Calculated properties

| Compound | Symmetry | Theory | Result |
|---|---|---|---|
| Ni$_{6}$MgSb | Pmm2, #25 | DFT (r2SCAN) | unscreened plasma frequency 2.46 eV; Fermi-surface rms average of v$_{F}$ 2.09 ×10⁵ m/s; electrical resistivity times electron MFP 18.9 ×10⁻¹⁶ Ω m²; lowest Drude plasma frequency 1.89 eV; Drude plasma energy (maximum over directions) 3.16 eV; resistivity scaling figure of merit ρλ for the best axis 12.1 ×10⁻¹⁶ Ω m² |
| Cu$_{2}$Pt$_{3}$Mg$_{2}$ | Cmmm, #65 | DFT (r2SCAN) | EFG V$_{zz}$ (Mg) -0.90 ×10²¹ V/m²; asymmetry parameter of the electric field gradient at Mg 0.93; magnitude of the Mg quadrupole coupling constant 4.33 MHz; highest Mg NQR frequency 1.16 MHz; EFG V$_{zz}$ (Cu) -1.84 ×10²¹ V/m²; asymmetry parameter of the electric field gradient at Cu 0.01 |
| CaAu4Ga2Sn | R-3m | DFT (r2SCAN) | (ρλ)_max (worst transport axis) 57.4 ×10⁻¹⁶ Ω m² |
| titanium monosulfide (TiS) | P$\bar{6}$m2, #187 | DFT (r2SCAN) | unscreened plasma frequency 1.32 eV; Fermi-surface rms average of v$_{F}$ 2.60 ×10⁵ m/s; electrical resistivity times electron MFP 86.1 ×10⁻¹⁶ Ω m²; lowest Drude plasma frequency 1.27 eV; Drude plasma energy (maximum over directions) 1.41 eV; resistivity scaling figure of merit ρλ for the best axis 81.0 ×10⁻¹⁶ Ω m² |